Computed values

Compound  Symmetry  Case  Functional  Remark  Result
HfCu2  I4/mmm  (110) surface, 11.5 Å film  r2SCAN  -  surface energy 1.62 J m-2
monoclinic Pt$_{4}$Cu  C2/m  substitutional Cd impurity at the Cu site, 1 in 6  PBEsol  doubtful: the average over energy may be far from the value at the Fermi level itself, and can even change the other way  D(E) averaged from about 0.4 eV below to about 0.4 eV above E$_{F}$ 1.085 states/eV per atom
rhombohedral BaB$_{2}$VO$_{6}$  R$\bar{3}$  -  r2SCAN  -  largest atomic spin magnetic moment 0.891 Bohr magnetons
rhombohedral ordered Sn$_{1.5}$Ge$_{0.5}$O$_{3}$  R3  -  rev-vdW-DF2  -  absorption edge at α = 10 μm⁻¹ 2.907 eV; reflectance at 589 nm 17.52 %; n(589 nm) 2.440; k at 589 nm 0.000; n(193 nm) 2.011; k at 193 nm 1.014
cubic ScMnFe$_{4}$  F$\bar{4}$3m  substitutional Ru impurity at the Fe site, 1 in 16  PBEsol  -  substitution energy 0.15 eV
Y8CP3S4  R-3m  -  OFR2  -  D(E) averaged from about 0.4 eV below to about 0.4 eV above E$_{F}$ 0.276 states/eV per atom
monoclinic CoCu$_{2}$Al$_{4}$  Cm  -  PBEsol  -  closest atom–atom distance 2.424 Å
NiAu7  Fm-3m  Pd substituting for Au (next to 10 Au and 2 Ni), 1 in 28  r2SCAN+SOC  -  substitution energy -0.35 eV